Computed values

At the GFN1-xTB (tight binding) level, AlB7N8 (space group Cmm2) (-1% [001] uniaxial strain) (remark: doubtful) shows a hole mass (harmonic mean over directions) of 0.994 m_e.

At the PBE+rVV10L level, Mg6S5Se (space group P3m1) shows a hole mass (harmonic mean over directions) of 0.720 m_e.

According to SCAN, lutetium orthovanadate (space group P21) (in the unit cell of LuNbO4) (remark: doubtful) has a hole mass (harmonic mean over directions) of 2.140 m_e.

At the PW91 level, Bi2OSeCl2 (space group P-4m2) shows a hole mass (harmonic mean over directions) of 0.650 m_e.

At the mBJ level, HfCdMgGeO6 (space group R3) shows a hole mass (harmonic mean over directions) of 2.056 m_e.

At the RPBE level, CsRbPb2I6 (space group P4/mmm) shows a hole mass (harmonic mean over directions) of 0.127 m_e.

According to revPBE, zircon-type calcium chromate (biaxially strained by +1.5% in the (001) plane, cell otherwise fixed) (remark: doubtful) has a hole mass (harmonic mean over directions) of 5.715 m_e.

According to DFT (r2SCAN), rhombohedral LAO (space group R-3c) has a hole mass (harmonic mean over directions) of 1.636 m_e.